DFT results

LDA on r2SCAN+rVV10 geometries run on unsupported 6-cation-layer HfO2 (101) slab cleaved from the tetragonal P42/nmc phase, indexed on a 3.6 × 3.6 × 5.2 Å cell, bare, doped with 1 Y for Hf and 1 interstitial H per 45 Å² cell, dopants in the middle layers (remark: not checked against measurements; the doped film is only metastable) finished: solution energy (taking up bixbyite Y2O3 and H2O and giving off monoclinic HfO2) = 0.142 eV per Y, magnitude of the dopant-induced change in the vacuum potential step across the slab = 0.14 eV